Calculated properties

reaction Rh(cod)(Cp)* → Rh(cyclo[CCHCHCHCH])(cod)* + H* on Rh(211) precovered with 7.9 NH per nm², 1.78 nm² cell, cod: 1,5-cyclooctadiene; harmonic transition-state theory on optB88-vdW//rev-vdW-DF2 (remark: the same calculation in rev-vdW-DF2 missed its lab check on clean surfaces' barriers; may be too fast, as any rise to the separated fragments isn't counted); log₁₀ of the forward rate constant kf (s⁻¹) at 200 °C 3.1; log₁₀ of the forward rate constant kf (s⁻¹) at 300 °C 4.7; log₁₀ of the forward rate constant kf (s⁻¹) at 400 °C 5.9; log10 of the probability of reaction per impinging gas molecule at 300 °C, provided the layer does not block it -2.8
Zn(C₂H₅)₂* → Zn(C₂H₅)* + C₂H₅* on Mo(110) precovered with 10.7 F atoms/nm², supercell area of 1.12 nm²; harmonic transition-state theory on r2SCAN+rVV10//rev-vdW-DF2 (remark: the same calculation in rev-vdW-DF2 missed its lab check on clean surfaces' barriers; the layer rearranges into a higher form than its reference, and a lower one may exist; an adsorbed state may be short-lived; the layer has a lower arrangement that the search missed; no saddle, as the path falls straight to the products; may be too fast, as any rise to the separated fragments isn't counted); log₁₀ of the forward rate constant kf (s⁻¹) at 200 °C 10.6; log₁₀ of the forward rate constant kf (s⁻¹) at 300 °C 10.9; log₁₀ of the forward rate constant kf (s⁻¹) at 400 °C 11.1
the reaction Ir(cod)(Cp)* → Ir(Cp)* + cod* on Ir(111) precovered with 1.2 (Cp) per nm², 1.61 nm² cell, cod: 1,5-cyclooctadiene; harmonic transition-state theory on r2SCAN+rVV10//rev-vdW-DF2 (remark: the same calculation in rev-vdW-DF2 missed its lab check on clean surfaces' barriers; a stray imaginary mode, so a lower structure may lie near; DFT didn't follow the whole path; may be too fast, as any rise to the separated fragments isn't counted); log₁₀ of the forward rate constant kf (s⁻¹) at 200 °C -7.2; log₁₀ of the forward rate constant kf (s⁻¹) at 300 °C -3.5; log₁₀ of the forward rate constant kf (s⁻¹) at 400 °C -0.9; log10 of the probability of reaction per impinging gas molecule at 300 °C, provided the layer does not block it -9.8
cyclo[CH(SiH₂)CHCHCHCH]* splitting into cyclo[CH(SiH)CHCHCHCH]* and H* on Si-terminated HfSi(210) (lattice axes b < c < a); harmonic transition-state theory on optB88-vdW//rev-vdW-DF2 (remark: the same calculation in rev-vdW-DF2 missed its lab check on barriers); log₁₀ of the forward rate constant kf (s⁻¹) at 200 °C 10.5; log₁₀ of the forward rate constant kf (s⁻¹) at 300 °C 11.1; log₁₀ of the forward rate constant kf (s⁻¹) at 400 °C 11.5; log₁₀(k_−1/s⁻¹), reverse step, per site with θ = 1 for each reacting adsorbate, T = 300 °C 9.6
reaction Mo(cyclo[CCHCHCHCHCH])(C6H6)* → Mo(C6H6)* + cyclo[CCHCHCHCHCH]* on Mo/N-terminated β-Mo2N(001); harmonic transition-state theory on optB88-vdW//rev-vdW-DF2 (remark: the same calculation in rev-vdW-DF2 missed its lab check on barriers; an adsorbate's ring lies on the surface, and has nearly left its metal; a much lower path may exist); log₁₀ of the forward rate constant kf (s⁻¹) at 200 °C -6.2; log₁₀ of the forward rate constant kf (s⁻¹) at 300 °C -2.9; log₁₀ of the forward rate constant kf (s⁻¹) at 400 °C -0.5
the reaction H2* + Br* → HBr* + H* on Si-terminated Mo5Si3(110); harmonic transition-state theory on RPBE//rev-vdW-DF2 (remark: DFT didn't follow the whole path); lg(kf/s⁻¹) at 200 °C, site-normalised, unit coverages -5.3; lg(kf/s⁻¹) at 300 °C, site-normalised, unit coverages -2.8; lg(kf/s⁻¹) at 400 °C, site-normalised, unit coverages -1.0; log₁₀(k_−1/s⁻¹), reverse step, per site with θ = 1 for each reacting adsorbate, T = 300 °C 7.7
Si₃H₈* → SiH₃SiHSiH₃* + H* step on CoSi₂(111) with Si termination and 4.0 Cp per nm² preadsorbed, supercell area of 1.49 nm²; harmonic transition-state theory on optB88-vdW//rev-vdW-DF2 (remark: the same calculation in rev-vdW-DF2 missed its lab check on clean surfaces' barriers; the layer has a lower arrangement that the search missed; the barrier may be too high, as the path starts above the reactants' lowest state); log₁₀ of the forward rate constant kf (s⁻¹) at 200 °C -3.5; log₁₀ of the forward rate constant kf (s⁻¹) at 300 °C -0.9; log₁₀ of the forward rate constant kf (s⁻¹) at 400 °C 0.9; log10 of the probability of reaction per impinging gas molecule at 300 °C, provided the layer does not block it -11.4
the reaction Al(C2H5)I2* → AlI2* + C2H5* on Al/Cu-terminated η2-CuAl(001) (axes b < c < a); harmonic transition-state theory on rev-vdW-DF2 (remark: this method missed its lab check on barriers); log₁₀ of the forward rate constant kf (s⁻¹) at 200 °C 6.5; log₁₀ of the forward rate constant kf (s⁻¹) at 300 °C 7.5; log₁₀ of the forward rate constant kf (s⁻¹) at 400 °C 8.2; log₁₀(k_−1/s⁻¹), reverse step, per site with θ = 1 for each reacting adsorbate, T = 300 °C 8.1; log10 of the reaction probability per gas-surface collision at 300 °C 0.0